compound & space group & system & method & remark & result \\
\hline
amorphous-phase Ga2O3 & - & one H2O molecule, lowest-energy site in one cell, centered 2.24 Å from the nearest atom of the pristine glass, shortest contact H–O 1.45 Å & rev-vdW-DF2 on r²SCAN+rVV10 geometries & not checked against measurements; a learned potential made the glass; bonds of the glass change; for the intact gas, which may also react with the glass; a lower site may be missing & dissolution energy (referenced to the free gas, negative if favorable) -0.13 eV \\
tetragonal Ta4N5 & I4/m, tetragonal & Al-on-Ta substitution, element-rich limits at μi = μi(pure element) or where a vacancy formation energy reaches zero, other compounds neglected & PBEsol on r²SCAN geometries & not checked against measurements & Al impurity formation energy in the Ta-rich limit, referenced to bulk Al 0.74 eV; Al impurity formation energy in the N-rich limit, referenced to bulk Al -2.09 eV \\
Ni atom inserted into amorphous Si3N4 & - & net charge -1, Fermi energy at midgap, cell average over ground-state sites & r2SCAN & not checked against measurements; a learned potential made the glass; the guest binds to a flaw of the glass in some cells; charge or spin leaves the guest in some cells & insertion energy relative to bulk Ni 1.48 eV; insertion energy relative to an isolated Ni atom -3.12 eV \\
amorphous-phase Si4O5N2 & - & one He atom, lowest-energy site in one cell, centered 2.86 Å from the nearest atom of the pristine glass, shortest contact He–O 2.87 Å & r²SCAN+rVV10 & not checked against measurements; a learned potential made the glass & dissolution energy (referenced to the free gas, negative if favorable) -0.04 eV; ZPE correction to E_sol 0.02 eV \\
cubic cobalt disilicide (CoSi2) & Fm-3m, cubic & Mo-on-Si substitution, element-rich limits at μi = μi(pure element) or where a vacancy formation energy reaches zero, other compounds neglected & optB86b-vdW on r²SCAN geometries & not checked against measurements & Mo impurity formation energy in the Co-rich limit, referenced to bulk Mo 0.01 eV; Mo impurity formation energy in the Si-rich limit, referenced to bulk Mo 0.68 eV \\
MoSi2 & I4/mmm & Au on Si's site, rich limits set by the pure elements or spontaneous vacancies, ignoring other compounds & PBEsol on r²SCAN geometries & not checked against measurements; may not be converged with the cell's size & Au impurity formation energy in the Mo-rich limit, referenced to bulk Au 1.83 eV; Au impurity formation energy in the Si-rich limit, referenced to bulk Au 2.73 eV \\
Ir atom inserted into amorphous SiO2 & - & net charge +2, Fermi energy at midgap, cell average over ground-state sites & DD-PBE0 on r²SCAN geometries & not checked against measurements; a learned potential made the glass; this method may prefer other sites & insertion energy relative to an isolated Ir atom -0.09 eV \\
phosphosilicate glass with one P to eight Si (modelled as Si32P4O74) & - & one NH3 molecule, at one cell's lowest site, centred 2.26 Å from the nearest atom of the undisturbed glass, closest contact N to Si 2.00 Å & PBE0-D3(BJ) on r²SCAN+rVV10 geometries & not checked against measurements; the glass is a bond-switching model & dissolution energy (referenced to the free gas, negative if favorable) -0.78 eV \\
Ti & P63/mmc & interstitial F, most stable site, F next to 6 Ti, F taken from F2 gas & r2SCAN & not checked against measurements & energy of solution ΔE_sol (ZPE not included) -3.97 eV; E_sol (with ZPE) -3.94 eV \\
fluorosilicate glass (SiOF) with 7% F (modelled as Si36F8O68) & - & one Cl2 molecule, at one cell's lowest site, centred 3.03 Å from the nearest atom of the undisturbed glass, closest contact Cl to O 2.97 Å & r²SCAN+rVV10 & not checked against measurements; the glass is a bond-switching model & dissolution energy (referenced to the free gas, negative if favorable) -0.49 eV; ZPE correction to E_sol 0.03 eV \\
cubic scandium trialuminide (Al3Sc) & Pm-3m, cubic & Au-on-Al substitution & RPBE on r²SCAN geometries & not checked against measurements & Au impurity formation energy, referenced to bulk Au and bulk Al -0.71 eV \\
amorphous-phase Al3O3N & - & one H2O molecule, lowest-energy site in one cell, centered 2 Å from the nearest atom of the pristine glass, shortest contact H–O 1.42 Å & PBE0-D3(BJ) on r²SCAN+rVV10 geometries & not checked against measurements; a learned potential made the glass; bonds of the glass change; for the intact gas, which may also react with the glass & dissolution energy (referenced to the free gas, negative if favorable) -0.45 eV \\